formula; case; functional; remark; length of the C-H bond, charge 0 [Å]; harmonic C-H stretch frequency at charge 0 [cm^-1]; anharmonic carbon-hydrogen stretching wavenumber, charge 0 [cm^-1]; harmonic C-D stretching-mode wavenumber in the 0 charge state [cm^-1]; anharmonic ν(C-D), q = 0 [cm^-1]
C dangling bond (backed by three C) with added H near the interface of SiO2 on diamond(111); 0.9 Å into the diamond from interface 2; r²SCAN; "one site in one model; this method missed its lab check"; 1.085; 3142; 3028; 2307; 2245
C on Si's site with added H near the interface of nitrided SiO2 on the polar faces of 4H-SiC; interface 1 of nitrided SiO₂ on Si-face 4H-SiC (0001), 5.8 Å into the 4H-SiC; r²SCAN; "one site in one model; this method missed its lab check"; 1.095; 2875; 2637; 2111; 1985